r2SCAN+rVV10 run on PtScLa(111) surface in P4/nmm finished: surface energy = 1.29 J/m²
r²SCAN run on Zn9Au2Sr(310) surface in I41/amd finished: surface energy = 1.02 J/m²
r2SCAN+rVV10 run on CoTe (cobalt(II) telluride) in P63/mmc, (10-11) surface plane finished: surface energy = 0.69 J/m²
r²SCAN run on SnK2Te3(210) surface in P-1 (remark: perhaps lowered by a distortion) finished: surface energy = 0.14 J/m²
r²SCAN run on YAlC in Cmcm, (110) surface finished: surface energy = 1.40 J/m²
r2SCAN+rVV10 run on BiErO3(11-20) surface in R3c finished: surface energy = 1.15 J/m²
r²SCAN run on ZnSmPO(0001) surface in R-3m finished: surface energy = 0.52 J/m²
r2SCAN+rVV10 run on SiBr2Cl2 (dibromodichlorosilane) in C2/c, (112) surface plane finished: surface energy = 0.10 J/m²
r²SCAN run on La2Ba2O5(100) surface in Pnma finished: surface energy = 0.76 J/m²
r²SCAN run on Co13Fe4Nd2(11-20) surface in R3m finished: surface energy = 2.01 J/m²
r²SCAN run on Zr2IrAl3 in P63/mmc, (10-10) surface finished: surface energy = 1.69 J/m²
r²SCAN run on Sr3AsP2(10-10) surface in P-62m finished: surface energy = 0.93 J/m²